Calculated properties

compound & case & functional & remark & stable charge state across the GaN band gap [e] \\
\hline
Al substituting for Ga near the pseudomorphic Al0.25Ga0.75N/GaN(0001) interface & in GaN, 1.6 Å from interface 2 (GaN (000-1), N face, against Al0.25Ga0.75N), 4 N neighbours & r2SCAN meta-GGA & one site in one model; shallow levels aren't counted & 0.00 \\